mercury gallium sulfide (HgGa2S4) in Ama2 was studied in DFT-PBE, where its average electron effective mass equals 0.22 m0. M'-yttrium orthotantalate in P2/c (at 15 GPa) was studied in MS2, where its average electron effective mass equals 1.78 m0. ZnCd4MgS6 in P3m1 (-1.2% (10-10) biaxial strain) was studied in DFT-r2SCAN, where its average electron effective mass equals 0.19 m0. Within DFT-r2SCAN, titanium orthosilicate (TiSiO4) in P-6m2 (remark: doubtful) is found to have an average electron effective mass of 6.84 m0. Within SCAN, PbSi2N4 in P21/m is found to have an average electron effective mass of 0.40 m0. ordered CdS0.4Se0.2Te0.4 in I-4m2 was studied in DFT (LDA), where its average electron effective mass equals 0.06 m0. Within DFT-PBE, In6AlGaSe8 in Amm2 (on the lattice of In6AlGaTe8) (remark: doubtful) is found to have an average electron effective mass of 0.42 m0. Within DFT-r2SCAN, ordered In0.375Al0.625Sb in Cm (remark: doubtful) is found to have an average electron effective mass of 0.18 m0. A 2D sheet of HfSSe was studied in DFT-PBE, where its average electron effective mass equals 0.39 m0. PdCs2F6 in Fm-3m (uniaxially strained by +2% along [111], zero transverse strain) was studied in WC, where its average electron effective mass equals 4.18 m0. GaSc2YN4 in C2/m was studied in vdW-DF-cx, where its average electron effective mass equals 0.23 m0. Within DFT-PBE, Mn2PI in R-3m is found to have an average electron effective mass of 0.62 m0. Within DFT-r2SCAN, aluminium trichloride (AlCl3) in C2/m (at 4 GPa) is found to have an average electron effective mass of 0.73 m0. Within revTPSS, ordered Sn0.5Ge0.25Si0.25O2 in I-4 (-0.8% (110) biaxial strain) is found to have an average electron effective mass of 0.21 m0. AlB2N3 in Cm (at 2 GPa) was studied in rev-vdW-DF2, where its average electron effective mass equals 0.89 m0. Within GLLB-SC, Zn4SSe2Te in P3m1 is found to have an average electron effective mass of 0.14 m0. Within revPBE, Al3PAs2 in P3m1 is found to have an average electron effective mass of 0.33 m0. Within LDA+U, BaSrTi2O6 in Pm (-1.5% uniaxial strain along [100]) is found to have an average electron effective mass of 0.72 m0. Within DFT-PBE, ordered Mg0.4Zn0.6O in R3m (-1% uniaxial deformation along [0001]) is found to have an average electron effective mass of 0.23 m0. Zr2N2O in I4/mmm was studied in DFT-PBEsol (remark: doubtful), where its average electron effective mass equals 0.32 m0. K6Si2O7 in P21/c (+4.5% (100) biaxial strain) was studied in DFT-r2SCAN, where its average electron effective mass equals 0.49 m0. Within PBE+D4, ordered GaTe0.25Se0.75 in P3m1 (+0.75% uniaxial deformation along [1-100]) is found to have an average electron effective mass of 0.08 m0. AlIn2Cu3O6 in C2/m (+1.5% (010) biaxial strain) was studied in DFT-PBE, where its average electron effective mass equals 0.51 m0. Within revTPSS, ordered In1.5Ga0.5S3 in R3 is found to have an average electron effective mass of 0.08 m0. ordered Sn0.5Si0.5HfO4 in Immm was studied in DFT-PBE, where its average electron effective mass equals 0.38 m0. 15R-carborundum (-1% (0001) biaxial strain) was studied in DFT-PBEsol, where its average electron effective mass equals 0.35 m0. In experiments on unstrained SiC (15R, R3m), the electron mass is 1 m_e. orthorhombic tridymite (silicon(IV) oxide) in C2221 (-3% uniaxial deformation along [010]) was studied in DFT-PBE, where its average electron effective mass equals 0.55 m0. As measured, SiO2 (amorphous) has an electron mass of 0.5 m_e (film, tunnelling effective mass, thermally grown thin oxide, Fowler-Nordheim tunnelling). NbBiLi2O6 in R3 was studied in GLLB-SC, where its average electron effective mass equals 0.71 m0. A 2D sheet of Sn3HfSe6S2 (isotropic in-plane strain of -1.5%) was studied in DFT-PBE (remark: doubtful: the gap is so narrow that the bands may be inverted), where its average electron effective mass equals 0.37 m0. Within DFT-PBEsol, half-Heusler NiHfSi is found to have an average electron effective mass of 0.62 m0. Within DFT-PBE, ordered Mg0.875Cd0.125O in P2/m (cell parameters taken from Mg7ZnO8) is found to have an average electron effective mass of 0.37 m0. Within DFT (LDA), ordered In0.5Al0.5SnO3 in R3 (-0.5% (0001) biaxial strain) is found to have an average electron effective mass of 1.50 m0.